Simulation summary

r²SCAN predicts that Ir1 Mo1 O6 Ru1 (#164) (P-3m1 order with 33% unlike pairs) (remark: not the ground state) has an atomic volume of 9.7 Å³/atom.